Computed values

Q: What does r2SCAN meta-GGA give for wurtzite AlN with Be on 4.17% of the cation sites and O on 4.17% of the anion sites (stress-free, one quasi-random Al46Be2N46O2 cell)?
A: The longitudinal acoustic velocity along c (open circuit) is 11.19 km/s.

Task: estimate the r²SCAN+rVV10 result for Gd-doped wurtzite Al0.75Sc0.25N with Gd on 12.5% of cation sites (σ = 0, single SQS configuration, Al30Sc12Gd6N48).
Answer: longitudinal acoustic velocity along c (open circuit) 7.80 km/s

Q: What does r2SCAN meta-GGA give for Cd-doped wurtzite ZnO with Cd on 25% of cation sites ((0001) thin film under +2% biaxial strain, one quasirandom Zn36Cd12O48 supercell) (remark: not checked against measurements)?
A: The longitudinal acoustic velocity along c (open circuit) is 5.45 km/s.

Q: What does HSE06 hybrid DFT give for wurtzite GaN alloyed with Ca and Zr at 12.5% and 12.5% of the cation sites, respectively (σ = 0, single SQS configuration, Ga36Ca6Zr6N48) (remark: not checked against measurements)?
A: The longitudinal acoustic velocity along c (open circuit) is 6.92 km/s.

Task: estimate the DFT-LDA result for La-doped wurtzite GaN with La on 16.7% of cation sites ((0001) thin film under 0% biaxial strain, one quasirandom Ga40La8N48 supercell) (remark: not checked against measurements).
Answer: longitudinal acoustic velocity along c (open circuit) 6.79 km/s

Q: What does r2SCAN meta-GGA give for wurtzite GaN with Mg on 16.7% of the cation sites and Hf on 16.7% of the cation sites ((0001) film at -2% biaxial strain, one quasi-random Ga32Mg8Hf8N48 cell) (remark: not checked against measurements)?
A: The longitudinal acoustic velocity along c (open circuit) is 6.87 km/s.

Task: estimate the DFT (PBEsol) result for wurtzite AlN with silicon substituted on 6.25% of cation sites and a compensating cation-vacancy concentration of 2.08% of cation sites ((0001) thin film under -3% biaxial strain, one quasirandom Al44Si3N48 supercell) (remark: not checked against measurements).
Answer: longitudinal acoustic velocity along c (open circuit) 11.41 km/s

Q: What does DFT (PBEsol) give for wurtzite AlN with Mg on 12.5% of the cation sites and Hf on 12.5% of the cation sites, with the dopants filling whole columns along c (stress-free, Al36Mg6Hf6N48 cell)?
A: The longitudinal acoustic velocity along c (open circuit) is 8.29 km/s.

Q: What does r2SCAN meta-GGA give for wurtzite-type Al0.75Sc0.25N containing O at 6.25% of anion sites and charge-balancing cation vacancies at 2.08% of cation sites (σ = 0, single SQS configuration, Al35Sc12N45O3)?
A: The longitudinal acoustic velocity along c (open circuit) is 9.37 km/s.

Task: estimate the HSE06 hybrid DFT result for wurtzite GaN with Lu on 33.3% of the cation sites (stress-free, one quasi-random Ga32Lu16N48 cell) (remark: not checked against measurements).
Answer: longitudinal acoustic velocity along c (open circuit) 5.74 km/s

Task: estimate the DFT-LDA result for Er-doped wurtzite AlN with Er on 8.33% of cation sites (σ = 0, single SQS configuration, Al44Er4N48).
Answer: longitudinal acoustic velocity along c (open circuit) 9.28 km/s

Task: estimate the DFT (PBEsol) result for wurtzite AlN with In on 33.3% of the cation sites ((0001) film at -2% biaxial strain, one quasi-random Al32In16N48 cell) (remark: not checked against measurements).
Answer: longitudinal acoustic velocity along c (open circuit) 8.57 km/s

Task: estimate the r2SCAN meta-GGA result for wurtzite GaN with Y on 8.33% of the cation sites ((0001) film at +2% biaxial strain, one quasi-random Ga44Y4N48 cell) (remark: not checked against measurements).
Answer: longitudinal acoustic velocity along c (open circuit) 7.38 km/s

Q: What does DFT-LDA give for wurtzite GaN with Y on 8.33% of the cation sites (stress-free, one quasi-random Ga44Y4N48 cell) (remark: not checked against measurements)?
A: The longitudinal acoustic velocity along c (open circuit) is 7.52 km/s.

Task: estimate the r²SCAN+rVV10 result for wurtzite Al0.75Sc0.25N with silicon substituted on 6.25% of cation sites and a compensating cation-vacancy concentration of 2.08% of cation sites ((0001) thin film under -3% biaxial strain, one quasirandom Al32Sc12Si3N48 supercell) (remark: not checked against measurements).
Answer: longitudinal acoustic velocity along c (open circuit) 9.84 km/s

Task: estimate the r2SCAN meta-GGA result for wurtzite-type GaN containing O at 12.5% of anion sites and charge-balancing cation vacancies at 4.17% of cation sites (Ga46N42O6 cell at its equilibrium lattice parameters) (remark: not checked against measurements).
Answer: longitudinal acoustic velocity along c (open circuit) 7.86 km/s

Q: What does r2SCAN meta-GGA give for Ga-doped wurtzite Al0.67Sc0.33N with Ga on 16.7% of cation sites ((0001) thin film under 0% biaxial strain, one quasirandom Al24Sc16Ga8N48 supercell) (remark: not checked against measurements)?
A: The longitudinal acoustic velocity along c (open circuit) is 8.29 km/s.

Q: What does HSE06 hybrid DFT give for wurtzite AlN with Hf on 2.08% of the cation sites and C on 2.08% of the anion sites (stress-free, one quasi-random Al47HfCN47 cell)?
A: The longitudinal acoustic velocity along c (open circuit) is 10.69 km/s.

Task: estimate the r2SCAN meta-GGA result for wurtzite Al0.75Sc0.25N with hafnium substituted on 6.25% of cation sites and a compensating cation-vacancy concentration of 2.08% of cation sites (σ = 0, single SQS configuration, Al32Sc12Hf3N48).
Answer: longitudinal acoustic velocity along c (open circuit) 8.32 km/s

Task: estimate the r2SCAN meta-GGA result for wurtzite Al0.75Sc0.25N alloyed with Mg and Hf at 2.08% and 2.08% of the cation sites, respectively (σ = 0, single SQS configuration, Al34Sc12HfMgN48).
Answer: longitudinal acoustic velocity along c (open circuit) 9.02 km/s

Task: estimate the HSE06 hybrid DFT result for Lu-doped wurtzite AlN with Lu on 25% of cation sites (σ = 0, single SQS configuration, Al36Lu12N48).
Answer: longitudinal acoustic velocity along c (open circuit) 7.35 km/s

Q: What does r²SCAN+rVV10 give for wurtzite AlN alloyed with Li and Ti at 4.17% and 8.33% of the cation sites, respectively (σ = 0, single SQS configuration, Al42Ti4Li2N48)?
A: The longitudinal acoustic velocity along c (open circuit) is 10.36 km/s.

Task: estimate the r²SCAN+rVV10 result for wurtzite AlN with germanium substituted on 12.5% of cation sites and a compensating cation-vacancy concentration of 4.17% of cation sites (σ = 0, single SQS configuration, Al40Ge6N48).
Answer: longitudinal acoustic velocity along c (open circuit) 10.25 km/s

Task: estimate the r2SCAN meta-GGA result for Dy-doped wurtzite AlN with Dy on 25% of cation sites (σ = 0, single SQS configuration, Al36Dy12N48).
Answer: longitudinal acoustic velocity along c (open circuit) 7.57 km/s

Task: estimate the HSE06 hybrid DFT result for wurtzite ZnO alloyed with Na and In at 4.17% and 4.17% of the cation sites, respectively (σ = 0, single SQS configuration, Zn44Na2In2O48) (remark: not checked against measurements).
Answer: longitudinal acoustic velocity along c (open circuit) 6.24 km/s

Task: estimate the DFT-LDA result for wurtzite GaN alloyed with Zn and Ti at 12.5% and 12.5% of the cation sites, respectively (σ = 0, single SQS configuration, Ga36Zn6Ti6N48) (remark: not checked against measurements).
Answer: longitudinal acoustic velocity along c (open circuit) 7.61 km/s

Q: What does DFT-LDA give for La-doped wurtzite Al0.67Sc0.33N with La on 16.7% of cation sites ((0001) thin film under -2% biaxial strain, one quasirandom Al24Sc16La8N48 supercell) (remark: not checked against measurements)?
A: The longitudinal acoustic velocity along c (open circuit) is 7.26 km/s.

Q: What does r²SCAN+rVV10 give for Ga-doped wurtzite Al0.75Sc0.25N with Ga on 16.7% of cation sites ((0001) thin film under -2% biaxial strain, one quasirandom Al28Sc12Ga8N48 supercell) (remark: not checked against measurements)?
A: The longitudinal acoustic velocity along c (open circuit) is 9.22 km/s.

Task: estimate the DFT-LDA result for Ga-doped wurtzite Al0.75Sc0.25N with Ga on 8.33% of cation sites ((0001) thin film under -3% biaxial strain, one quasirandom Al32Sc12Ga4N48 supercell) (remark: not checked against measurements).
Answer: longitudinal acoustic velocity along c (open circuit) 9.53 km/s

Q: What does r2SCAN meta-GGA give for wurtzite AlN with Y on 16.7% of the cation sites ((0001) film at 0% biaxial strain, one quasi-random Al40Y8N48 cell) (remark: not checked against measurements)?
A: The longitudinal acoustic velocity along c (open circuit) is 9.29 km/s.

Task: estimate the r²SCAN+rVV10 result for Sc-doped wurtzite AlN with Sc on 33.3% of cation sites ((0001) thin film under 0% biaxial strain, one quasirandom Al32Sc16N48 supercell) (remark: not checked against measurements).
Answer: longitudinal acoustic velocity along c (open circuit) 8.83 km/s

Task: estimate the HSE06 hybrid DFT result for wurtzite GaN alloyed with Mg and Mo at 25% and 8.33% of the cation sites, respectively (σ = 0, single SQS configuration, Ga32Mg12Mo4N48) (remark: not checked against measurements).
Answer: longitudinal acoustic velocity along c (open circuit) 7.38 km/s